Calculated properties

When a Zn atom (neighbours O at 1.91, 1.99 and 2.03 Å; H at 1.72 Å; nearest metal Ga at 3.12 Å; 1.72 Å from the defect) at an O vacancy holding one H (charge +1; as H on metal; the missing O was bonded to 1 In and 2 Ga; nearest metals Zn at 2.0 Å, In at 2.3 Å, Ga at 2.7 Å, Ga at 3.1 Å and Ga at 3.4 Å) in a-InGaZnO (In:Ga:Zn = 1:4:1) is calculated with HSE06 on r2SCAN geometries (remark: such values missed their lab check; a learned potential made the glass; includes a lasting rearrangement of the glass; the sign means little, as η is near 1), the quadrupole coupling C_Q of ⁶⁷Zn is -16.0 MHz and the field-gradient asymmetry η is 0.91.

We ran ωB97M-V/SMD//B3LYP-D4 with 12 explicit outer waters on the aqueous equilibrium [In(C3H4N2)(H2O)5]³⁺ + C3H4N2 ⇌ [In(C3H4N2)2(H2O)4]³⁺ + H2O (ligand, in any protonation state: pyrazole) (remark: this method missed its lab check; the method's mean absolute error on like measurements is 1.8 log units) and found that its log10 of the binding constant at 25 °C is 2.4 and its standard Gibbs energy of reaction at 25 °C is -13.5 kJ/mol.